DFT results

[HSE06 hybrid DFT] alpha-Al2O3, interstitial tantalum, N↑ − N↓ equivalent to 2 μB at q = -1 and 1 μB at q = -2, higher-lying local minimum at q = -2 (remark: one charge is never the lowest (negative U); the spin is unsure): (−1/−2) level relative to the valence band maximum = 7.04 eV, (−1/−2) level's depth below the conduction band minimum = 1.08 eV
[r2SCAN molecular dynamics] monolayer of MoS2, then modified (added H: 1.4 per nm²), recoil ejection of H from the surface, kick along the outward normal to the H atom, which has 1 H-S bond to the surface and is outermost, 1.40 nm² cell at 0 K (remark: not checked against measurements; from the kinematics of one elastic head-on hit from behind, so not a sputtering threshold): binary-collision lower limit on the He ion energy needed for the threshold recoil = 1.85 eV, binary-collision lower limit on the Ne ion energy needed for the threshold recoil = 6.56 eV, binary-collision lower limit on the Ar ion energy needed for the threshold recoil = 12.4 eV, binary-collision lower limit on the Kr ion energy needed for the threshold recoil = 25.3 eV, binary-collision lower limit on the Xe ion energy needed for the threshold recoil = 39.3 eV, knock-on threshold (incident electron energy) = 0.546 keV
[GGA-PBEsol] iron cluster containing 6 atoms, supported on rhodium(111), no reaction with the surface (remark: the same calculation in r2SCAN+rVV10 missed its lab check): energy change on going from the flat-lying to the heaped or upright form = 0.57 eV
[GGA-PBEsol] Ir(111) with no preadsorbed species, band of the twist of CH2 bonded to two C (mixed with the wag of CH2 bonded to C and Ir; the higher in wavenumber of 2 such; one mode per cell) at the reacting site after the step Ru(EtCp)2 → C14H17Ru* + H* (Ru(EtCp)2 dissociates at a C-H bond of an ethyl's CH3), 1.0 nm² surface cell (remark: such values missed their lab check in r2SCAN+rVV10; the product may have lower forms): harmonic frequency = 1166 cm-1
[rev-vdW-DF2] inward diffusion of C at the N-terminated ε-TaN(10-11) surface, 1.2 C atoms/nm², from its most stable site up to 2.15 Å deep to that 2.15 to 4.3 Å deep (remark: not checked against measurements; a host atom moved far off its site; metastable, as a structure with a displaced host atom lies lower; the saddle leads to a state with a displaced host atom; not the effective barrier, as the route passes a lower minimum that would trap the atom): saddle-point energy relative to the initial site, ZPE not included = 2.94 eV
[ωB97M-V//r2SCAN+rVV10] OH-terminated α-cristobalite SiO2(101), 4.9 single SiOH/nm², reaction O-Sb(OEt)2* + Sb(SiMe3)3 → O-Sb(OEt)(Sb(SiMe3)2)* + SiMe3(OEt) (ligand swap with a co-reactant; following O-H* + Sb(OEt)3 → O-Sb(OEt)2* + EtOH; the grafted Sb is bonded to one O of the surface), 1.63 nm² supercell (remark: not checked against measurements): activation barrier from the adsorbed state = 1.41 eV, ETS relative to separated reactants = 0.43 eV, Eb,rev referenced to the adsorbed products = 0.95 eV
[r2SCAN meta-GGA] amorphous InZnO_x (In/Zn = 1/2), O atom (bonded to 1 In and 3 Zn; 2.54 Å from the defect) at an O vacancy with one H 2.6 Å away (charge -1; as H on metal; the missing O was bonded to 2 In and 1 Zn; the metals nearest to the vacant site are Zn at 1.7 Å, In at 1.7 Å, In at 1.9 Å, In at 3.2 Å and Zn at 3.7 Å) (remark: not checked against measurements; a learned potential made the glass; metals trap two of the electrons, and in HSE06 such forms are almost never as stable as charge +1; without the cell's charged background, about 0.2 eV higher per unit of positive charge; with the core hole its sign may differ): initial-state ΔBE(O 1s) vs. the O mean in the defect-free film = 0.06 eV, initial-state ΔBE(O 1s) vs. the same atom without the defect = 0.12 eV
[RPBE//rev-vdW-DF2] reaction RuCp2* → Ru(Cp)* + (Cp)* on Al-terminated RuAl(100) precovered with 2.5 (Cp) per nm², supercell area of 1.61 nm² (remark: only an estimate, as no saddle converged; the clean surface's value is doubtful): coverage-induced shift of the transition-state energy from its clean-surface value, both relative to the gas phase = 1.83 eV